RPBE on rescaled rev-vdW-DF2 geometries predicts that a layer of atomic N on the Al/Ir-terminated IrAl(110) surface (5.9 N atoms/nm²) (remark: the same calculation in rev-vdW-DF2 missed its lab check on pure metals; the layer reconstructs the surface, and other reconstructions may be lower; metastable, as a structure with two adatoms bonded lies lower) has a reaction energy per N atom for NH3(g) → N* + 3/2 H2(g), negative if exothermic of 1.65 eV. BEEF-vdW on rescaled rev-vdW-DF2 geometries predicts that a layer of atomic N on the Si/Ti-terminated C54-TiSi2(131) surface (axes a < b < c, 5.4 N atoms/nm²) (remark: the same calculation in rev-vdW-DF2 missed its lab check on pure metals) has a reaction energy per N atom for NH3(g) → N* + 3/2 H2(g), negative if exothermic of -0.31 eV. BEEF-vdW on rescaled rev-vdW-DF2 geometries gives a layer of atomic N on the Mo/Si-terminated tetragonal MoSi2(110) surface (N coverage of 9.3 atoms/nm²) (remark: the same calculation in rev-vdW-DF2 missed its lab check on pure metals; the layer reconstructs the surface, and other reconstructions may be lower; metastable, as a structure with another adatom moved lies lower) a reaction energy per N atom for NH3(g) → N* + 3/2 H2(g), negative if exothermic of 0.35 eV. BEEF-vdW on rescaled rev-vdW-DF2 geometries predicts that the N/Mo(111) adlayer (N coverage of 5.8 atoms/nm²) (remark: the same calculation in rev-vdW-DF2 missed its lab check on pure metals) has a reaction energy per N atom for NH3(g) → N* + 3/2 H2(g), negative if exothermic of -0.61 eV.